{"compound": "BaMnOsO6", "space_group": "P312, No. 149", "system": "-4.5% biaxial strain in the (0001) plane, other dimensions held", "method": "SevenNet-0 (machine-learned potential)", "E_strain [meV per atom]": 43.36, "mean in-plane stress (negative in compression) [GPa]": -10.91}
{"compound": "rutile SnO2", "space_group": "P42/mnm", "system": "+1.6% uniaxial strain along [110]", "method": "rVV10", "E_strain [meV per atom]": 2.936, "tension-positive uniaxial stress [GPa]": 4.757}